First-principles data

## gaseous Hf(NMe2)3(O2CH), name: tris(dimethylamido)(formato)hafnium
binary-encounter-Bethe (BEB) theory on G0W0 levels//ωB97X-D3(BJ) results
remark: not checked against measurements
total ionization cross section at an incident electron energy of 70 eV: 36.2 Å²
total ionization cross section at an incident electron energy of 100 eV: 35.4 Å²
total ionization cross section at an incident electron energy of 200 eV: 28.4 Å²
total ionization cross section at an incident electron energy of 500 eV: 16.8 Å²
total ionization cross section at an incident electron energy of 1000 eV: 10.2 Å²